DFT results

a junction of two bcc Mo(110) electrodes separated by O at 10.7 atoms per nm² (stacking from bottom to top, close-packed rows parallel) was studied in DFT (r2SCAN) (remark: an idealized interface), where its net Bader charge per area of the O equals -12.7 e/nm².
the bcc Mo(110)–fcc Cu(111) heterointerface (interfacial O, Γ = 2.6 atoms/nm²) (sequence from the lowest layer up, 11:14 near-coincidence of surface cells, strains within 1.7%, 4° rotation between one crystal's close-packed rows and the next's) was studied in DFT (r2SCAN) (remark: an idealized interface), where its net Bader charge per area of the O equals -3.0 e/nm².
the fcc rhodium (111) junction containing 7.1 oxygen atoms per square nanometre at the interface (stacking from bottom to top, close-packed rows parallel, leads aligned) was studied in DFT (r2SCAN) (remark: an idealized interface; a lower structure may exist), where its net Bader charge per area of the O equals -5.6 e/nm².
the bcc W(110) / 28.2 O atoms per nm² / bcc W(110) junction (listed from the bottom up, close-packed rows parallel) was studied in DFT (r2SCAN) (remark: an idealized interface; a lower structure may exist), where its net Bader charge per area of the O equals -30.4 e/nm².
Within DFT (r2SCAN), CsCl-type RuAl(110) / 7.9 O atoms nm⁻² / CsCl-type RuAl(110) (stacking from bottom to top, close-packed rows parallel) (remark: an idealized interface) is found to have a net Bader charge per area of the O of -13.6 e/nm².
Within DFT (r2SCAN), the bcc Mo(110) / 44.3 O atoms per nm² / bcc W(110) junction (bottom layer first, strain at most 0.3%, close-packed rows parallel) (remark: an idealized interface; a lower structure may exist) is found to have a net Bader charge per area of the O of -49.8 e/nm².
the D022 Al3Nb(112) / 2.4 O atoms per nm² / D022 Al3Nb(112) junction (stacking from bottom to top, close-packed rows parallel, leads aligned) was studied in DFT (r2SCAN) (remark: an idealized interface), where its net Bader charge per area of the O equals -4.4 e/nm².